First-principles data

According to DD-PBE0 + transition-state theory with r2SCAN prefactors, an O vacancy in amorphous InGaZnO4 (168-atom sample no. 7) (remark: a learned potential made the glass; not checked against measurements; corrected for the glass's own relaxation) has an activation energy of the defect's diffusivity (charge +2, 100 to 400 °C) of 1.54 eV and a log10 of the diffusivity's Arrhenius prefactor in cm²/s (charge +2, 100 to 400 °C) of -0.5.